According to DFT (r2SCAN), TiV2Pd8 (C2/m) has a V NQCC (absolute value) of 1.17 MHz and a maximum vanadium nuclear quadrupole resonance (NQR) frequency of 0.235 MHz.

According to DFT (r2SCAN), NbZnAl2 (P4/mmm) has a Zn NQCC (absolute value) of 11.6 MHz, a maximum zinc nuclear quadrupole resonance (NQR) frequency of 3.48 MHz, a V_zz(Al) of 2.30 ×10²¹ V/m², an asymmetry parameter of the electric field gradient at Al of 0.02, an Al NQCC (absolute value) of 8.15 MHz and a maximum aluminum nuclear quadrupole resonance (NQR) frequency of 2.45 MHz.